Computed values

## wurtzite cadmium sulfide, under 6 GPa
PW91 results
reciprocal of the direction-averaged inverse hole effective mass: 0.356 m_0
expt.: CdS (wurtzite, P63mc) at ambient pressure: hole mass 0.8 m_e

## NaPCO (R3m)
SCAN results
reciprocal of the direction-averaged inverse hole effective mass: 1.207 m_0